Calculated properties

1. SnSi2CGe2 (Imm2, orthorhombic), (010) surface plane, 3.9 Å thick layer: PBEsol+D3(BJ) (remark: doubtful: it includes the strain energy of another functional's geometry) surface energy 1.0 J/m^2
2. MoB (I41/amd), (110) surface, 6.6 Å film: PBEsol surface energy 3.0 J/m^2